Computed values

## 4H-SiC, Mg-for-Si substitution paired with antisite C on the Si sublattice, 4H polytype, charge -1, spin 1/2, on the quasi-cubic site of Si and the quasi-cubic site of Si, about C1 symmetry, nucleus: Si with 4 C at 1.86 to 1.93 Å, 1.93 Å from the atom with the most spin, mean of 2 alike
DFT-HSE06 results
remark: the isotropic part lacks core polarization
Si-29 contact hyperfine constant: 28.3 MHz
anisotropic HF interaction constant b for ²⁹Si (defined by A∥ = a + 2b): 0.70 MHz